Q: What does HSE06 give for SnPb4Se5 (space group R-3m) (+2.4% uniaxial strain along [1-100])?
A: The calculated direct gap E_g,dir is 0.587 eV.

Q: What does HISS+SOC give for ordered Cd₀.₇₅Mg₀.₂₅S₀.₅Te₀.₅ (space group R3m)?
A: The calculated direct gap E_g,dir is 1.023 eV and the hole effective mass (harmonic mean over directions) is 0.302 m₀.

Experimentally, PbS (rocksalt, Fm-3m) has a smallest direct gap of 0.41 eV (300 K).
Task: estimate the LDA result for lead sulfide (space group Cmcm).
Answer: calculated direct gap E_g,dir 0.896 eV

Q: What does r2SCAN+D4 give for C₇H₇NO₃S (space group P1̄) (at 6 GPa)?
A: The calculated direct gap E_g,dir is 1.748 eV.

Task: estimate the vdW-DF-C09 result for ordered In₀.₂₅Ga₀.₇₅P₀.₂₅As₀.₅Sb₀.₂₅ (space group P1).
Answer: calculated direct gap E_g,dir 0.164 eV

In the lab, ZnS (cubic, F-43m) shows a band gap of 3.8 eV (single crystal).
Q: What does HSE06@PBE give for ZnS (space group P63mc)?
A: The calculated direct gap E_g,dir is 3.321 eV.

Task: estimate the r²SCAN result for Ag2Zn2AlGaSe6 (space group P1) (-4.5% uniaxial strain along [010], other dimensions held).
Answer: calculated direct gap E_g,dir 0.986 eV

Q: What does HSE06 give for ordered Hg₀.₂₅Cd₀.₇₅S₀.₈₇₅Se₀.₁₂₅ (space group P3m1) (+2% biaxial strain in the (11-20) plane, other dimensions held)?
A: The calculated direct gap E_g,dir is 1.158 eV, the E_strain is 7.350 meV atom⁻¹ and the average in-plane normal stress (+ tensile, − compressive) is 2.402 GPa.